Q: What does r²SCAN+rVV10 give for OsRbOCl4 (space group C2/m, no. 12)?
A: The VB1–VB2 splitting in the spin channel of the VBM is 0.04 eV.